1. CuGaIn2 (space group P4/mmm): r²SCAN (remark: doubtful: the cell and its end members may not have kept one structure) mixing energy relative to In3Ga and Cu3Ga in the Pm-3m structure 179.0 meV atom⁻¹